When Zn6TiO8 in Fm-3m, No. 225 is calculated with MS0, the calculated electronic band gap is 1.7 eV.